DFT (r2SCAN) predicts that AgScSe2 [No. 19] has an Ag RMS displacement per axis at 298 K of 0.183 angstrom, a Sc RMS displacement per axis at 298 K of 0.104 angstrom and a Se RMS displacement per axis at 298 K of 0.102 angstrom. r²SCAN with HSE06 band edges predicts that interstitial Ta in AlTaO4 [No. 12] (in the growth that favours it most) has a midgap formation energy of 0.78 eV. hybrid DFT (HSE06) gives a vacancy on the B sublattice in Ba2Mg(BO3)2 [No. 166] (remark: further charges may be stable) a (+/−) charge transition level above the VBM of 2.21 eV, a (+/−) charge transition level below the CBM of 4.40 eV, a (−/3−) charge transition level above the VBM of 2.43 eV and a (−/3−) charge transition level below the CBM of 4.17 eV. r²SCAN+rVV10 gives Pd(AsF6)2 [No. 2] a Pd RMS displacement per axis at 0 K of 0.039 angstrom, an As RMS displacement per axis at 0 K of 0.042 angstrom and a F RMS displacement per axis at 0 K of 0.067 angstrom.